Simulation summary

Formula & Space group & Functional & Theoretical E$_g$ [eV] \\
\hline
Fe$_2$ON & Cm, no. 8 & r²SCAN+rVV10 & 0.38 \\
BaS·2H$_2$O & P4mm, no. 99 & HSE06 hybrid DFT & 4.78 \\
NaAl$_4$As$_3$Te$_2$ & Amm2, no. 38 & HSEsol & 1.14 \\
CrRh$_2$O$_4$ & I4$_1$/amd, no. 141 & r²SCAN+U & 0.95 \\
Mg$_2$ZnBe$_2$Se$_5$ & C2, no. 5 & r²SCANh & 3.92 \\
Fe2TiAl & Fm-3m & r2SCAN meta-GGA & 0.00 \\
Cs4Fe4O7Cl2 & P-3 & DFT (PBE) & 1.60 \\
Sr$_2$LuAsO$_6$ & C2/m, no. 12 & DD-r²SCANH with spin-orbit coupling & 6.88 \\
Sr$_2$CuCrO$_3$S & P4/nmm, no. 129 & r2SCAN meta-GGA & 1.75 \\
Ca$_3$VN$_3$ & Cmcm, no. 63 & HSE06 hybrid DFT & 1.90 \\
TlAu$_3$I$_4$ & P-1, no. 2 & HSE06 hybrid DFT & 2.26 \\
Ba$_2$NiTaO$_6$ & Fm-3m, no. 225 & r²SCAN+U & 0.00 \\